First-principles data

formula & symmetry & system & method & result \\
\hline
Nb5 Si4 & P6$_{3}$/mcm & Pb on the Si site (Pb$_\text{Si}$) (8-fold site), substituted fraction x = 1/16 & rev-vdW-DF2 & density of states N(E) averaged over approximately E$_{F}$ ± 0.4 eV 0.599 states/eV per atom \\
Al3 B2 Ru4 & P4/mmm & - & r2SCAN+D3(BJ)-ATM & density of states N(E) averaged over approximately E$_{F}$ ± 0.4 eV 0.253 states/eV per atom \\
Al6 Cu1 La2 Si4 & R$\bar{3}$m & Ca on the La site (Ca$_\text{La}$), substituted fraction x = 1/8 & r2SCAN & density of states N(E) averaged over approximately E$_{F}$ ± 0.4 eV 0.249 states/eV per atom \\
Ag1 Ca2 Sn4 Zn3 & C222 & Ga on the Sn site (Ga$_\text{Sn}$) (site 2 of 3), substituted fraction x = 1/12 & PBEsol & density of states N(E) averaged over approximately E$_{F}$ ± 0.4 eV 0.268 states/eV per atom \\
As2 Mo1 & Cmc2$_{1}$ & neutral As-site vacancy (V$_\text{As}$) (5-fold site), 36-site supercell & HSE06 & density of states N(E) averaged over approximately E$_{F}$ ± 0.4 eV 0.354 states/eV per atom \\
γ-BeCu & - & - & WC & density of states N(E) averaged over approximately E$_{F}$ ± 0.4 eV 0.232 states/eV per atom \\
Ag1 Ga1 V2 & P2$_{1}$/m & - & PBEsol & density of states N(E) averaged over approximately E$_{F}$ ± 0.4 eV 0.744 states/eV per atom; G$_{H}$ 56.33 GPa; Hill Young's modulus E$_{H}$ 149.9 GPa; highest Gamma-point phonon wavenumber of the calculated cell 317.7 cm-1; Hill-averaged Poisson ratio 0.330; longitudinal wave velocity of the polycrystalline aggregate 5.259 km s⁻¹ \\
ε-Au$_{3}$In & - & - & PBEsol & density of states N(E) averaged over approximately E$_{F}$ ± 0.4 eV 0.324 states/eV per atom \\